DFT results

We ran MACE-MPA-0+D3(BJ) (machine-learned potential) on FeSi-type RuGe ((001) biaxial strain, ε = -1.5%) (remark: without LO-TO splitting) and found that its highest Γ-point phonon frequency is 298 cm-1.
We ran MACE-MPA-0 (machine-learned potential) on Al1 Ga1 O3 (R-3c) (remark: without LO-TO splitting) and found that its highest Γ-point phonon frequency is 671 cm-1.